Simulation summary

Compound & Symmetry & System & Functional & Remark & Near-Fermi-level density of states (DOS, window half-width ≈ 0.4 eV) [states/eV per atom] \\
\hline
Sc8Se3S4 & C2/m & neutral Se interstitial, 30-atom cell & r²SCAN+SOC & - & 0.493 \\
PdAu2Ag5 & Pbam & - & DFT-PBEsol & - & 0.288 \\
Pd3TlH & Pm-3m & mercury substituting for thallium (Hg_Tl), 1 in 7 & rMS-RPBEl & doubtful: the average over energy may be far from the value at the Fermi level itself, and can even change the other way & 0.324 \\
ScNbC2 & P63/mmc & - & BLYP & - & 0.273 \\